compound, case, theory, remark, result
free pair of neutral cesium and tungsten atoms, "lowest state found, referenced to the free atoms", scalar-relativistic CCSD(T), "not checked against measurements; lacks spin-orbit coupling, which matters here", potential energy of interaction with the atoms 1.2 Å apart 142.1 eV; potential energy of interaction with the atoms 1.3 Å apart 95.76 eV; potential energy of interaction with the atoms 1.4 Å apart 64.23 eV; potential energy of interaction with the atoms 1.5 Å apart 43.16 eV; potential energy of interaction with the atoms 1.6 Å apart 29.06 eV; potential energy of interaction with the atoms 1.8 Å apart 12.84 eV
free pair of neutral calcium and silver atoms, "lowest state found, referenced to the free atoms", scalar-relativistic Hartree-Fock, not checked against measurements, potential energy of interaction with the atoms 2 Å apart 3.341 eV; potential energy of interaction with the atoms 2.2 Å apart 1.566 eV; potential energy of interaction with the atoms 2.4 Å apart 0.568 eV
"Mo(110), with half a layer of O in threefold hollows (2×1)", "O atom (bonded to H and C, and to 2 Mo of the surface) of intact adsorbed EtOH, coverage 0.89 per nm²", RPBE ΔSCF on r2SCAN+rVV10 geometries, -, O 1s core-level binding energy relative to E_F (calibrated against one experimental peak) 533.83 eV
diamond-cubic germanium, "interstitial Be diffusion, path: the lowest for long-range travel, charge +2", PBEsol, -, activation energy for migration 0.05 eV
the reaction AlH(CH3)I* → AlH(CH3)* + I* on Al-terminated θ-CuAl2(001), -, harmonic transition-state theory on RPBE//rev-vdW-DF2, an earlier saddle may be higher, "log10(k_f/s⁻¹) at 200 °C 11.0; log10(k_f/s⁻¹) at 300 °C 11.2; log10(k_f/s⁻¹) at 400 °C 11.4; log10(k_rev/s⁻¹) at 300 °C, per site at unit coverages 11.4; log10 of the reaction probability per gas-surface collision at 300 °C 0.0"
a-In–Ga–Zn–O with cation ratio In:Ga:Zn = 1:1:2, "10 O atoms (those within 4 Å of the defect) at an O vacancy (charge 0; the missing O was bonded to 2 In and 1 Ga; nearest metals In at 2.0 Å, In at 2.4 Å, Ga at 2.6 Å, Zn at 3.1 Å and In at 3.8 Å)", r2SCAN, not checked against measurements; a learned potential made the glass, mean initial-state chemical shift in O 1s binding energy with respect to the same sites in the defect-free host 0.08 eV
amorphous In-Ga-Zn oxide (In:Ga:Zn = 10:1:1), "In atom (neighbours O at 2.06, 2.15, 2.20 and 2.23 Å; H at 1.93 Å; nearest metal Zn at 2.95 Å; 1.87 Å from the defect) at an O vacancy holding two H (charge +2; as one H on metal and a hydroxyl; the missing O was bonded to 3 In and 1 Zn; nearest metals In at 1.9 Å, In at 2.3 Å, Zn at 2.6 Å, In at 2.8 Å and In at 3.4 Å)", LAK ΔSCF on r2SCAN geometries, "not checked against measurements; a learned potential made the glass; without the cell's charged background, about 0.2 eV higher per unit of positive charge", core-electron binding energy shift ΔCEBE of In 3d from the In mean in the defect-free film 0.21 eV
elementary step CH2CCC* → CH2C* + C2* on the Ni/Si termination of NiSi(111) in the presence of 13.0 preadsorbed Si atoms/nm², slab area 1.16 × 10⁻¹⁴ cm² per cell, optB88-vdW//rev-vdW-DF2, the same calculation in rev-vdW-DF2 missed its lab check on clean surfaces' barriers; the surface itself rearranges, barrier height from the adsorbed reactant to the transition state 1.48 eV; E_TS − E(separately adsorbed products) 1.28 eV